[DFT (PBEsol)] baddeleyite-type hafnium(IV) oxide, Mn_i diffusion, path: the lowest for long-range travel within one plane, charge +3 (remark: a rival form or path lies close; not checked against measurements): activation volume for migration (positive when the barrier increases with pressure) = 16.9 Å^3
[DFT (r2SCAN)] diamond cubic elemental silicon, Mo_i diffusion, path: the lowest for long-range travel, charge 0 (remark: a change of spin could lower the barrier; this method missed its lab check): activation volume for migration (positive when the barrier increases with pressure) = 15.1 Å^3, strain derivative of the migration barrier for biaxial strain in the (001) plane (tensile positive), minimum over orientations = -126 meV/%, maximum ∂Em/∂ε_biax over orientations, (001) plane, tensile strain positive = -95 meV/%, minimum strain derivative of the migration barrier over orientations, uniaxial stress along [110] (tensile strain positive) = -70 meV/%, upper limit over orientations of the slope of hopping barrier versus tensile strain, uniaxial loading along [110] = -19 meV/%